V₂MoSi₂ [P4/mbm, tetragonal]; PBEsol+DMFT; largest lasting magnetic moment of any d shell in the paramagnetic regime 0.236 μ_B; maximum equal-time d-shell moment 1.838 μ_B; quasiparticle mass enhancement 1.255
Rb₂Al₂Se₃S [P1, triclinic]; DD-PBE0; calculated band-gap energy 4.55 eV
YLuSc₂O₆ [R3, rhombohedral], neutral native Y interstitial, 40-atom cell, from the pure elements; HSE06 (remark: doubtful: it includes the strain energy of another functional's geometry); E_f 5.97 eV
YGaI₄ [C2/m, monoclinic], nanosheet, 3 layers; TASK; orientationally averaged effective hole mass (harmonic average) 0.530 m₀
CoCuInBi [Pmc2₁, orthorhombic], (010) slab, 11.0 Å film; HSE06; density of electronic states g(E) within roughly 0.2 eV on either side of the Fermi level 0.386 states/eV per atom
Ta₆W₅Ru [Immm, orthorhombic]; r2SCAN; cell volume per atom 16.6 A^3/atom
Co₈AlB₃ [P422, tetragonal]; MACE-MPA-0 (machine-learned potential); ΔEf -0.14 eV per atom
Cr4AgZnTe4Se4 [Imm2]; HISS; maximum atom-resolved spin moment 3.304 μ_B
RbKSc₂As₂O [I4mm, tetragonal], (100) slab, 4.3 Å film; SevenNet-l3i5 (machine-learned potential); surface energy σ 0.48 J/m2
TiMo₂RuN₄ [P3̄m1, trigonal]; r²SCAN+D3(BJ)-ATM; cell volume per atom 9.8 A^3/atom
Rh3NiGa2 [P-3m1], (11-20) surface, 4.2 Å film; PBEsol; spin polarization P close to the Fermi level -4.15 %; maximum atom-resolved spin moment 0.179 μ_B
CsSrBi [P4/nmm, tetragonal], In-for-Sr substitution, 1 in 8; PBEsol (remark: doubtful: the moment doesn't fit the electron count, so bands are partly filled on this k-mesh); total spin moment per cell 0.500 μ_B; maximum atom-resolved spin moment 0.055 μ_B